Simulation summary

Crystal & Space group & System & Method & Remark & Result \\
\hline
vanadium aluminum carbide & #194 & calcium diffusion via vacancies, substituting for Al, as a complex with a vacant Al site & r²SCAN & not checked against measurements & solute–vacancy binding enthalpy at 0 K (positive when the pair is bound) 0.15 eV \\
a-InZnO (In:Zn = 1:2) & - & Zn atom (neighbours O at 1.94, 1.97, 2.08 and 2.22 Å; H at 1.75 Å; nearest metal Zn at 2.81 Å; 1.75 Å from the defect) at interstitial H (charge -1; as H on metal; nearest metals Zn at 1.8 Å, In at 2.0 Å, In at 2.1 Å, Zn at 2.9 Å and Zn at 2.9 Å) & r2SCAN ΔSCF & not checked against measurements; a learned potential made the glass; usually not the lowest form at this charge; includes a lasting rearrangement of the glass; without the cell's charged background, about 0.2 eV higher per unit of positive charge & XPS chemical shift ΔE$_{b}$ of the Zn 2p level relative to its mean in the defect-free film 0.03 eV \\
O$_{3}$ adsorbed on the Ir(111) surface with 1.2 preadsorbed EtCp ligands per nm² & - & simulation cell of 1.61 nm² in the surface plane & RPBE//rev-vdW-DF2 & the same calculation in rev-vdW-DF2 missed its lab check on clean surfaces; an adsorbed state may be short-lived; it may split as it lands & adsorption energy, with more negative values meaning stronger binding -1.92 eV \\
a-InZnO (In:Zn = 5:1) & - & O atom (bonded to 3 In and 1 Zn; 2.83 Å from the defect) at an O vacancy (charge 0; the missing O was bonded to 3 In; nearest metals In at 1.7 Å, In at 1.8 Å, In at 2.1 Å, In at 3.5 Å and In at 3.8 Å) & r²SCAN & not checked against measurements; a learned potential made the glass; it may ionize in a larger cell; with the core hole its sign may differ & initial-state oxygen 1s core-electron binding energy minus its mean value in the film without defects 0.04 eV; defect-induced initial-state shift in the O 1s binding energy of the same atom 0.20 eV \\